First-principles data

| formula | symmetry | system | method | electron work function [eV] |
|---|---|---|---|---|
| C₂NiSm (100) surface | Amm2, #38 | no spin | DFT-r2SCAN | 2.7 |
| Ge₂N₂Sr₃ (20-1) surface | P2₁/m, #11 | - | r2SCAN+rVV10 | 2.9 |